Q: What does DFT-r2SCAN give for the (11-20) facet of ordered Sn₀.₅Ge₀.₅ [R-3m, rhombohedral] (slab thickness 8.8 Å, H-passivated)?
A: The ionization energy is 4.65 eV.

Q: What does DFT-PBEsol give for the (100) facet of silicon(IV) oxide [I4₁/amd, tetragonal] (5.3 Å thin film)?
A: The ionization energy is 6.93 eV.
Experimentally, SiO2 (amorphous) has an ionisation energy of 9.4 eV.

Q: What does DFT-PBEsol give for a (010) thin film of ordered Hf₀.₅Zr₀.₅O₂ (approximately 7 Å in thickness, {100}-oriented with respect to the parent tetragonal axes)?
A: The ionization energy is 5.85 eV.

Q: What does DFT-PBE give for the (001) facet of rocksalt lead monotelluride (6.6 Å thin film)?
A: The ionization energy is 4.56 eV.
Experimentally, PbTe (Fm-3m) has an ionisation energy of 5 eV (photoemission threshold).

Task: estimate the DFT (LDA) result for the (110) facet of tetraindium triselenide [Pnnm, orthorhombic] (9.3 Å thin film).
Answer: ionization energy 4.84 eV

Task: estimate the DFT-PBE result for the (100) facet of BiSi₂NbO₈ [I-4m2, tetragonal] (10.3 Å thin film).
Answer: ionization energy 6.59 eV

Task: estimate the DFT-HSE06 result for a sheet of WMoTe4 [Pmmn] (2 layers).
Answer: ionization energy 5.04 eV

Q: What does DFT (LDA) give for the (11-20) facet of GeSi₅ [P3m1, trigonal] (slab thickness 7.7 Å, H-passivated)?
A: The ionization energy is 4.61 eV.

Q: What does r2SCAN+D3(BJ)-ATM give for the (010) surface of TaNbO5 [P21/m] (5.7 Å film)?
A: The ionization energy is 6.48 eV.

Task: estimate the DFT (LDA) result for the (11-20) facet of ordered Cd₀.₅Zn₀.₅O [R3m, rhombohedral] (6.6 Å thin film).
Answer: ionization energy 6.04 eV

Q: What does r2SCAN+D3(BJ) give for a sheet of Bi2OS2 [P4/nmm] (1 layer)?
A: The ionization energy is 5.09 eV.

Task: estimate the PW91 result for the (10-10) surface of KAgBr2 [P-3m1] (14.7 Å film).
Answer: ionization energy 5.50 eV